Computed values

| formula | space group | case | theory | mean atomic volume [Å3/atom] |
|---|---|---|---|---|
| rhombohedral BiSbTe3 | R3m, #160 | uniaxially strained by +1.5% along [1-100] | PET-OMAD-S+D3(BJ) (machine-learned potential) | 30.7 |